First-principles data

B2 LuZn, geometry optimized at the r²SCAN level | HSE06 + Boltzmann transport with a constant mean free path (remark: the same calculation in r2SCAN missed its lab check; the mean Hall coefficient's sign depends on the scattering that is assumed) | ordinary R_H at 295 K (low-field limit, negative if electron-like) 1.14 ×10⁻¹⁰ m³/C
entrance-channel complex of the gas-phase Mo(CO)₅ + Si(OH)₂(OSiH₃)₂ → MoH(OSi(OH)(OSiH₃)₂)(CO)₅ reaction, singlet; second reactant: a molecular model of a geminal silanol; surface modeled: silica | r2SCAN-D4//ωB97X-D3(BJ) (remark: not checked against measurements) | relative enthalpy ΔH at 298 K (isolated reactants taken as zero) -91.9 kJ mol⁻¹
gas-phase dissociation Si(iBu)F2 → SiF2 + iBu | ωB97M-V//ωB97X-D3(BJ) (remark: not checked against measurements) | dissociation energy at 0 K 1.50 eV
electron-induced loss of a singly charged iodine cation from gas-phase ZrI₃ leaving neutral ZrI₂ and 2 free electrons | B2GP-PLYP-D3(BJ)//ωB97X-D3(BJ) (remark: not checked against measurements; includes a large, rough spin-orbit shift) | thermochemical threshold E_th(0 K) 14.14 eV